La3NiGa3Ge2 in P-62m, #189 was studied in r²SCAN, where its mean Bader atomic volume of lanthanum equals 22.6 Å³, its mean Bader atomic volume of nickel equals 17.1 Å³, its mean Bader atomic volume of gallium equals 20.5 Å³ and its mean Bader atomic volume of germanium equals 26.7 Å³.
Within r²SCAN, LaIrSi2 in Cmcm, #63 is found to have a mean Bader atomic volume of lanthanum of 20.9 Å³, a mean Bader atomic volume of iridium of 24.3 Å³ and a mean Bader atomic volume of silicon of 16.3 Å³.
Within r²SCAN, PaCrAl in C2/m, #12 is found to have a mean Bader atomic volume of protactinium of 23.3 Å³, a mean Bader atomic volume of chromium of 16.2 Å³ and a mean Bader atomic volume of aluminum of 16.3 Å³.
Ti2Ir2Au in P4/mbm, #127 was studied in r²SCAN, where its mean Bader atomic volume of titanium equals 9.1 Å³, its mean Bader atomic volume of iridium equals 20.4 Å³ and its mean Bader atomic volume of gold equals 20.4 Å³.
MoNi8Ir2 in P-1 was studied in r²SCAN, where its mean Bader atomic volume of molybdenum equals 12.4 Å³, its mean Bader atomic volume of nickel equals 10.6 Å³ and its mean Bader atomic volume of iridium equals 15.9 Å³.
ordered Hf0.5Zr2.5Si2 in P4/m, #83 was studied in r²SCAN, where its mean Bader atomic volume of hafnium equals 18.2 Å³, its mean Bader atomic volume of zirconium equals 16.1 Å³ and its mean Bader atomic volume of silicon equals 21.8 Å³.
V4CH3 in R-3m, #166 was studied in r²SCAN, where its mean Bader atomic volume of vanadium equals 9.9 Å³, its mean Bader atomic volume of carbon equals 10.0 Å³ and its mean Bader atomic volume of hydrogen equals 4.8 Å³.
Within r²SCAN, RuAgZn2 in P4/mmm is found to have a mean Bader atomic volume of ruthenium of 17.4 Å³, a mean Bader atomic volume of silver of 16.0 Å³ and a mean Bader atomic volume of zinc of 11.6 Å³.
Within r²SCAN, Sc3Mn2PdGe3 in Amm2, #38 is found to have a mean Bader atomic volume of scandium of 11.4 Å³, a mean Bader atomic volume of manganese of 14.9 Å³, a mean Bader atomic volume of palladium of 20.9 Å³ and a mean Bader atomic volume of germanium of 23.5 Å³.
NaCePdSe3 in P21/m was studied in r2SCAN+rVV10, where its mean Bader atomic volume of sodium equals 10.1 Å³, its mean Bader atomic volume of cerium equals 19.4 Å³, its mean Bader atomic volume of palladium equals 19.5 Å³ and its mean Bader atomic volume of selenium equals 34.1 Å³.
Mn5Ge3 in P6_3/mcm, #193 was studied in r²SCAN, where its mean Bader atomic volume of manganese equals 12.2 Å³ and its mean Bader atomic volume of germanium equals 17.1 Å³.
Within r2SCAN+U, MgFe2Cr3O8 in Cm is found to have a mean Bader atomic volume of magnesium of 5.3 Å³, a mean Bader atomic volume of iron of 9.5 Å³, a mean Bader atomic volume of chromium of 7.7 Å³ and a mean Bader atomic volume of oxygen of 12.6 Å³.
Within r²SCAN, Ca5Ge3H in I4/mcm, #140 is found to have a mean Bader atomic volume of calcium of 15.4 Å³, a mean Bader atomic volume of germanium of 41.8 Å³ and a mean Bader atomic volume of hydrogen of 13.0 Å³.
Ta2NbMn in P4/mmm, #123 was studied in r²SCAN, where its mean Bader atomic volume of tantalum equals 16.7 Å³, its mean Bader atomic volume of niobium equals 16.5 Å³ and its mean Bader atomic volume of manganese equals 14.5 Å³.
Within r²SCAN, FeAgZn2 in P4/mmm is found to have a mean Bader atomic volume of iron of 12.9 Å³, a mean Bader atomic volume of silver of 16.8 Å³ and a mean Bader atomic volume of zinc of 13.4 Å³.
BaCu5In in I-4m2, #119 was studied in r²SCAN, where its mean Bader atomic volume of barium equals 22.5 Å³, its mean Bader atomic volume of copper equals 15.8 Å³ and its mean Bader atomic volume of indium equals 19.4 Å³.
Sc4PtCu3 in P4/mmm was studied in r²SCAN, where its mean Bader atomic volume of scandium equals 11.2 Å³, its mean Bader atomic volume of platinum equals 28.4 Å³ and its mean Bader atomic volume of copper equals 21.3 Å³.
La6NiTe2 in P-62m was studied in r2SCAN+rVV10, where its mean Bader atomic volume of lanthanum equals 28.7 Å³, its mean Bader atomic volume of nickel equals 25.7 Å³ and its mean Bader atomic volume of tellurium equals 37.0 Å³.
Within r2SCAN+rVV10, C12H8ClNO5S in P-1, #2 is found to have a mean Bader atomic volume of carbon of 10.5 Å³, a mean Bader atomic volume of hydrogen of 6.2 Å³, a mean Bader atomic volume of oxygen of 16.9 Å³, a mean Bader atomic volume of nitrogen of 7.0 Å³, a mean Bader atomic volume of sulfur of 5.5 Å³ and a mean Bader atomic volume of chlorine of 31.1 Å³.
V12Rh3Ga in Pmmm, #47 was studied in r²SCAN, where its mean Bader atomic volume of vanadium equals 11.3 Å³, its mean Bader atomic volume of rhodium equals 20.4 Å³ and its mean Bader atomic volume of gallium equals 17.0 Å³.
MnCr3Te8 in R-3m, #166 was studied in r2SCAN+rVV10, where its mean Bader atomic volume of manganese equals 12.1 Å³, its mean Bader atomic volume of chromium equals 11.8 Å³ and its mean Bader atomic volume of tellurium equals 34.2 Å³.
Hf2PdPt9 in P4/mmm was studied in r²SCAN, where its mean Bader atomic volume of hafnium equals 11.2 Å³, its mean Bader atomic volume of palladium equals 14.2 Å³ and its mean Bader atomic volume of platinum equals 17.0 Å³.
YIrB4 in Pbam, #55 was studied in r²SCAN, where its mean Bader atomic volume of yttrium equals 12.4 Å³, its mean Bader atomic volume of iridium equals 16.1 Å³ and its mean Bader atomic volume of boron equals 8.3 Å³.
Within r²SCAN, LiSrInF6 in P312, #149 is found to have a mean Bader atomic volume of lithium of 3.0 Å³, a mean Bader atomic volume of strontium of 17.7 Å³, a mean Bader atomic volume of indium of 11.1 Å³ and a mean Bader atomic volume of fluorine of 16.4 Å³.
Within r²SCAN, Nb4BSe5 in C2/m, #12 is found to have a mean Bader atomic volume of niobium of 13.4 Å³, a mean Bader atomic volume of boron of 12.7 Å³ and a mean Bader atomic volume of selenium of 26.2 Å³.
Within r²SCAN, Sc2Al2Ge2C in I4/mmm, #139 is found to have a mean Bader atomic volume of scandium of 11.3 Å³, a mean Bader atomic volume of aluminum of 5.7 Å³, a mean Bader atomic volume of germanium of 30.8 Å³ and a mean Bader atomic volume of carbon of 17.1 Å³.
TaRuSi in P-62m was studied in r²SCAN, where its mean Bader atomic volume of tantalum equals 13.6 Å³, its mean Bader atomic volume of ruthenium equals 16.7 Å³ and its mean Bader atomic volume of silicon equals 13.4 Å³.
La2Ru2I in P6_3/mmc, #194 was studied in r2SCAN+rVV10, where its mean Bader atomic volume of lanthanum equals 24.4 Å³, its mean Bader atomic volume of ruthenium equals 24.2 Å³ and its mean Bader atomic volume of iodine equals 45.6 Å³.
Within r²SCAN, Sc3Co2Si7 in Cmmm is found to have a mean Bader atomic volume of scandium of 10.7 Å³, a mean Bader atomic volume of cobalt of 15.4 Å³ and a mean Bader atomic volume of silicon of 16.4 Å³.
Within r²SCAN, CaCdSnO4 in Imma, #74 is found to have a mean Bader atomic volume of calcium of 14.1 Å³, a mean Bader atomic volume of cadmium of 14.9 Å³, a mean Bader atomic volume of tin of 10.3 Å³ and a mean Bader atomic volume of oxygen of 15.4 Å³.
Fr3LiIrO4 in C2/c was studied in r²SCAN, where its mean Bader atomic volume of francium equals 35.8 Å³, its mean Bader atomic volume of lithium equals 3.1 Å³, its mean Bader atomic volume of iridium equals 19.7 Å³ and its mean Bader atomic volume of oxygen equals 16.5 Å³.
Within r²SCAN, Ca2YMg9 in R-3m, #166 is found to have a mean Bader atomic volume of calcium of 17.8 Å³, a mean Bader atomic volume of yttrium of 25.0 Å³ and a mean Bader atomic volume of magnesium of 25.2 Å³.